DFT results

r²SCAN+rVV10 run on Ca4Fe4P4C3N (I4mm) finished: theoretical band gap E_g = 0.0 eV
vdW-DF run on Nb1 O5 V1 (P21/m, monoclinic), (010) surface plane, 9.2 Å thin film finished: theoretical band gap E_g = 1.5 eV